First-principles data

the reaction H2O2* → OOH* + H* on Rh(111) precovered with 11.9 O per nm² (1.01 nm² cell) was studied in r2SCAN+rVV10//rev-vdW-DF2 (remark: the same calculation in rev-vdW-DF2 missed its lab check on clean surfaces' barriers; the slab's lower magnetic state isn't used), where its forward activation barrier from the adsorbed reactant equals 1.19 eV and its apparent activation energy relative to the gas-phase reactant equals 0.28 eV.
the reaction Ir(Me-amd)(CO)2* → Ir(Me-amd)(CO)* + CO* on Ir(111) precovered with 15.5 Zn per nm² (1.61 nm² cell, Me-amd: N,N'-dimethylacetamidinate) was studied in rev-vdW-DF2 (remark: this method missed its lab check on clean surfaces' barriers), where its forward activation barrier from the adsorbed reactant equals 1.16 eV, its apparent activation energy relative to the gas-phase reactant equals -0.14 eV and its transition-state destabilisation relative to the clean surface, both energies referenced to the gas (positive = less stable) equals 3.18 eV.
Within r2SCAN+rVV10//rev-vdW-DF2, *CH₃CH₂OH → *CH₃CH₂O + *H on CH₂CHCH₂*-precovered Mo(110), 2.7 CH₂CHCH₂* nm⁻² (A = 1.12 nm²) (remark: the same calculation in rev-vdW-DF2 missed its lab check on clean surfaces' barriers) is found to have a forward activation barrier from the adsorbed reactant of 0.23 eV, a reverse activation energy relative to the separately adsorbed products of 1.97 eV and a transition-state destabilisation relative to the clean surface, both energies referenced to the gas (positive = less stable) of 0.26 eV.
Within r2SCAN+rVV10//rev-vdW-DF2, the reaction Ru(C2H5)Cp(CO)2* → Ru(C2H5)(CO)2* + (Cp)* on Ru(10-15) precovered with 8.9 CO per nm² (A = 1.69 nm²) (remark: the same calculation in rev-vdW-DF2 missed its lab check on clean surfaces' barriers; the barrier may be far too high, as the path may not begin at the reactant's lowest pose; DFT didn't follow the whole path) is found to have a forward activation barrier from the adsorbed reactant of 0.99 eV.